Calculated properties

| Crystal | Symmetry | System | Theory | Remark | Formation energy [eV] |
|---|---|---|---|---|---|
| monoclinic YAg5Al7 | C2 | neutral aluminum vacancy (V_Al) (next to 4 Ag and 6 Al), 26-atom simulation cell, with respect to the elemental phases | DFT-LDA | doubtful: it includes the strain energy of another functional's geometry | 0.82 |
| trigonal Hf2ZrS4Se2 | P3m1 | neutral native sulfur interstitial (S_i), 36-atom simulation cell, with respect to the elemental phases | MACE-MPA-0+D3(BJ) (machine-learned potential) | - | 1.07 |